With DFT (r2SCAN), we obtain for CaZnGa₂ (Cmcm, #63) a plasma frequency of 4.41 eV, a rms Fermi velocity of 6.52 ×10⁵ m/s, a resistivity times mean free path of 17.6 ×10⁻¹⁶ Ω m², a lowest plasma frequency of 4.23 eV, a highest plasma frequency of 4.55 eV and a resistivity times mean free path along best axis of 16.7 ×10⁻¹⁶ Ω m².
Calculations on Zr2As2TeSe (Imm2) with DFT (r2SCAN) yield a plasma frequency of 0.60 eV, a rms Fermi velocity of 2.53 ×10⁵ m/s, a resistivity times mean free path of 408 ×10⁻¹⁶ Ω m², a lowest plasma frequency of 0.36 eV, a highest plasma frequency of 0.79 eV and a resistivity times mean free path along best axis of 257 ×10⁻¹⁶ Ω m².